Simulation summary

Calculations on MgS(100) (Fm$\bar{3}$m) on C(100) (Fd$\bar{3}$m), coincidence cell 3 with r²SCAN+rVV10 yield a closest atomic contact across the interface of 1.80 Å.
Calculations on Ca$_3$VN$_3$(001) (Cmcm) on C(111) (Fd$\bar{3}$m), coincidence cell 2 with r²SCAN+rVV10 yield a closest atomic contact across the interface of 1.53 Å.
Calculations on ThNi$_2$(10$\bar{1}$0) (P6/mmm) on BeTe(110) (F$\bar{4}$3m) with r²SCAN+rVV10 yield a closest atomic contact across the interface of 2.19 Å and an interface dipole of 0.460 eV.
Calculations on Ta$_2$N(11$\bar{2}$$\bar{1}$) (P$\bar{3}$1m) on SrMg$_2$N$_2$(10$\bar{1}$1) (P$\bar{3}$m1) with r²SCAN+rVV10 yield a closest atomic contact across the interface of 2.08 Å and an interface dipole of 2.99 eV.
Calculations on Fd-3m Si(100) on R-3c LaAlO3(01-12), fit 3 with r²SCAN+rVV10 yield a closest atomic contact across the interface of 1.66 Å.
With r²SCAN+rVV10, we obtain for ScSb(100) (Fm$\bar{3}$m) on Sr$_3$BiN(110) (Pm$\bar{3}$m) a closest atomic contact across the interface of 3.18 Å and an interface dipole of 2.19 eV.
With r²SCAN+rVV10, we obtain for SnO(001) (P4/nmm) on Si(100) (Fd$\bar{3}$m), coincidence cell 2 a closest atomic contact across the interface of 2.60 Å and an interface dipole of -0.663 eV.
Calculations on W$_2$C(010) (Pbcn) on Sr$_2$Si(100) (Pnma) with r²SCAN+rVV10 yield a closest atomic contact across the interface of 2.15 Å and an interface dipole of 2.54 eV.
With r²SCAN+rVV10, we obtain for P6222 NbGe2(0001) on P63/mmc MoS2(0001) a closest atomic contact across the interface of 2.71 Å and an interface dipole of -0.468 eV.
With r²SCAN+rVV10, we obtain for CoGa(110) (Pm$\bar{3}$m) on PbS(100) (Fm$\bar{3}$m) a closest atomic contact across the interface of 2.29 Å and an interface dipole of 1.50 eV.
With r²SCAN+rVV10, we obtain for RbNdSe$_2$(10$\bar{1}$1) (R$\bar{3}$m) on Si(111) (Fd$\bar{3}$m), coincidence cell 3 a closest atomic contact across the interface of 2.36 Å.
Calculations on NiSi(001) (Pnma) on BaCl$_2$(100) (Pnma) with r²SCAN+rVV10 yield a closest atomic contact across the interface of 2.30 Å and an interface dipole of 0.584 eV.
Calculations on Fm-3m Ag(111) on Pnma Sn2S3(101), fit 2 with r²SCAN+rVV10 yield a closest atomic contact across the interface of 2.67 Å and an interface dipole of 0.444 eV.
With r²SCAN+rVV10, we obtain for MgSe(100) (Fm$\bar{3}$m) on C(100) (Fd$\bar{3}$m) a closest atomic contact across the interface of 1.96 Å.
Calculations on Pnnm NiSb2(101) on Fd-3m Ge(100) with r²SCAN+rVV10 yield a closest atomic contact across the interface of 2.44 Å and an interface dipole of 0.227 eV.
Calculations on PbTiO$_3$(210) (P4mm) on Ba$_2$BiSbO$_6$(01$\bar{1}$2) (R$\bar{3}$) with r²SCAN+rVV10 yield a closest atomic contact across the interface of 1.81 Å.
With r²SCAN+rVV10, we obtain for Ni$_3$P(101) (I$\bar{4}$) on MgTiO$_3$(0001) (R$\bar{3}$) a closest atomic contact across the interface of 1.94 Å and an interface dipole of 1.26 eV.
Calculations on PrOI(001) (P4/nmm) on Cu$_2$O(110) (Pn$\bar{3}$m) with r²SCAN+rVV10 yield a closest atomic contact across the interface of 2.53 Å.
With r²SCAN+rVV10, we obtain for Ir(111) (Fm$\bar{3}$m) on Cs$_2$ZrCl$_6$(111) (Fm$\bar{3}$m) a closest atomic contact across the interface of 3.07 Å and an interface dipole of 1.35 eV.
With r²SCAN+rVV10, we obtain for Ca$_2$PI(10$\bar{1}$4) (R$\bar{3}$m) on Si(100) (Fd$\bar{3}$m) a closest atomic contact across the interface of 2.29 Å and an interface dipole of -1.50 eV.
With r²SCAN+rVV10, we obtain for Cr(110) (Im$\bar{3}$m) on GaAs(110) (F$\bar{4}$3m) a closest atomic contact across the interface of 2.47 Å and an interface dipole of 0.905 eV.
With r²SCAN+rVV10, we obtain for MoP(0001) (P$\bar{6}$m2) on RuS$_2$(100) (Pa$\bar{3}$) a closest atomic contact across the interface of 2.25 Å and an interface dipole of -0.315 eV.
With r²SCAN+rVV10, we obtain for ScAl$_3$(100) (Pm$\bar{3}$m) on AgIn$_5$Se$_8$(001) (P$\bar{4}$2m) a closest atomic contact across the interface of 2.44 Å and an interface dipole of -0.734 eV.
Calculations on Rh(111) (Fm$\bar{3}$m) on KNdTe$_2$(0001) (R$\bar{3}$m) with r²SCAN+rVV10 yield a closest atomic contact across the interface of 3.15 Å and an interface dipole of 2.87 eV.
With r²SCAN+rVV10, we obtain for MnPt(001) (P4/mmm) on Rb$_2$P$_3$(011) (Fmmm) a closest atomic contact across the interface of 2.29 Å and an interface dipole of 3.06 eV.
With r²SCAN+rVV10, we obtain for HoRh(110) (Pm$\bar{3}$m) on KBr(100) (Fm$\bar{3}$m) a closest atomic contact across the interface of 3.04 Å and an interface dipole of 1.57 eV.
With r²SCAN+rVV10, we obtain for Co$_2$B(101) (I4/mcm) on Ge(100) (Fd$\bar{3}$m) a closest atomic contact across the interface of 2.20 Å and an interface dipole of -0.0599 eV.
With r²SCAN+rVV10, we obtain for TiRu(110) (Pm$\bar{3}$m) on ZnS(110) (F$\bar{4}$3m) a closest atomic contact across the interface of 2.43 Å and an interface dipole of 0.373 eV.
Calculations on P63/mmc Dy(10-11) on Fm-3m SnTe(110) with r²SCAN+rVV10 yield a closest atomic contact across the interface of 2.91 Å and an interface dipole of -1.13 eV.
With r²SCAN+rVV10, we obtain for Ni(110) (Fm$\bar{3}$m) on ZrO$_2$(110) (Fm$\bar{3}$m), coincidence cell 2 a closest atomic contact across the interface of 1.92 Å and an interface dipole of 1.11 eV.
Calculations on Mo$_3$Te$_4$(10$\bar{1}$1) (R$\bar{3}$) on NdNbO$_4$(110) (C2/c) with r²SCAN+rVV10 yield a closest atomic contact across the interface of 2.18 Å and an interface dipole of 0.938 eV.
Calculations on C(0001) (P6$_3$/mmc) on In$_5$Cl$_9$(11$\bar{2}$0) (R$\bar{3}$c) with r²SCAN+rVV10 yield a closest atomic contact across the interface of 3.21 Å and an interface dipole of -0.267 eV.